Computed values

a CuInP2S6-type monolayer of CuGaP2S6 in its polar form (the polar form is taken with its dipole pointing up, doped by two symmetric gates, carriers at 300 K, atoms held fixed, steps are vacuum above minus below, each extrapolated to the plane midway between the outermost atoms) was studied in PBEsol with spin-orbit coupling (remark: not checked against measurements), where its potential step ΔV at 10×10¹³ cm⁻² hole doping equals 464.6 mV, its potential step ΔV at 3×10¹³ cm⁻² hole doping equals 452.8 mV, its potential step ΔV at 1×10¹³ cm⁻² hole doping equals 445.7 mV, its electrostatic potential step Δφ in the undoped limit equals 439.3 mV, its out-of-plane potential step at electron sheet concentration ns = 1×10¹³ cm⁻² equals 429.3 mV and its out-of-plane potential step at electron sheet concentration ns = 3×10¹³ cm⁻² equals 410.0 mV.